DFT results

| compound | space group | theory | bulk modulus [GPa] |
|---|---|---|---|
| tetragonal ordered AlAs0.25Sb0.75 | P-4m2 | PET-MAD-S 1.6 (machine-learned potential) | 54 |
| rhombohedral N2SiZn | R-3m | PBEsol | 252 |
| GaAl5Sb6 | C222 | PET-OMAD-S (machine-learned potential) | 47 |
| orthorhombic Fe3Mn4Ni | Fmm2 | PBEsol | 309 |
| rhombohedral Ba4OSe3 | R-3m | SevenNet-l3i5 (machine-learned potential) | 35 |
| cubic Ir2Si | Fm-3m | PBEsol | 276 |
| monoclinic Ga2S2Te2Zn | C2 | HSE06 | 40 |
| trigonal BeSSe3Zn3 | P3m1 | PET-MAD-S 1.6 (machine-learned potential) | 67 |